Computed values

α-cristobalite SiO2(101) with 4.9 single silanols per nm², band of the rock of CH3 bonded to Al (the higher in wavenumber of 2 such; 3 modes per cell) at the reacting site after the step O-SiMe3* + [AlMe2(OiPr)]2 → O-Al2Me3(OiPr)2* + SiMe4 (earlier: SiMe3(NMe2) binds at O-H and loses NMe2 as HNMe2), 1.6 nm² cell; DFT-PBEsol (remark: such values missed their lab check in r2SCAN+rVV10; the product may have lower forms; less sure, as it couples to atoms that were held); harmonic band position averaged over modes with intensities as weights 714 cm^-1
a-InGaZnO₄ with 6.9 surface OH sites per nm², band of the torsion of OH bonded to Ga (one mode per cell) at the reacting site before the step O-H* + HfCl4 → O-HfCl3* + HCl, in-plane cell area of 1.2 nm²; r²SCAN+rVV10 (remark: such values missed their lab check in r2SCAN+rVV10; one small patch, and a learned potential made the glass); harmonic frequency 522 cm^-1; ω_harm (D in place of H) 381 cm^-1